Q: What does r²SCAN give for Al₃Rh₂ in No. 164?
A: The electronic density of states near the Fermi level (within about 0.2 eV) is 0.550 states/eV per atom and the ΔE (vs. I4/mmm phase) is 46.88 meV atom⁻¹.

Task: estimate the r²SCAN result for CdPt4PdSb in P4/mmm.
Answer: electronic density of states near the Fermi level (within about 0.2 eV) 0.353 states/eV per atom

Q: What does WC give for Ir₃MoPt₄ in No. 139?
A: The electronic density of states near the Fermi level (within about 0.2 eV) is 1.174 states/eV per atom.

Q: What does r²SCAN give for FeCo2Rh in I-4m2?
A: The electronic density of states near the Fermi level (within about 0.2 eV) is 0.700 states/eV per atom, the Fermi-surface average of vF is 3.944 10⁵ m/s, the spin polarisation in the vicinity of the Fermi level is -62.96 % and the maximum atom-resolved spin moment is 3.128 Bohr magnetons.

Q: What does PBEsol+SOC give for Co₃Pd in No. 59?
A: The electronic density of states near the Fermi level (within about 0.2 eV) is 0.755 states/eV per atom, the maximum atom-resolved spin moment is 1.772 Bohr magnetons and the largest magnitude of the atomic orbital moment μL is 0.081 Bohr magnetons.

Task: estimate the r²SCAN result for Fe₅GeV₄ in No. 123 (remark: doubtful).
Answer: electronic density of states near the Fermi level (within about 0.2 eV) 0.844 states/eV per atom, spin polarisation in the vicinity of the Fermi level -2.42 % and maximum atom-resolved spin moment 2.445 Bohr magnetons

Task: estimate the optB88-vdW result for FeGaPt₂ in No. 139.
Answer: electronic density of states near the Fermi level (within about 0.2 eV) 0.728 states/eV per atom, Fermi-surface average of vF 3.240 10⁵ m/s, spin polarisation in the vicinity of the Fermi level -67.07 % and maximum atom-resolved spin moment 2.944 Bohr magnetons

Q: What does SCAN+rVV10 give for Cd₂IrO₄ in No. 10 (using the Mn₂IrO₄ cell parameters)?
A: The electronic density of states near the Fermi level (within about 0.2 eV) is 0.687 states/eV per atom and the maximum atom-resolved spin moment is 0.001 Bohr magnetons.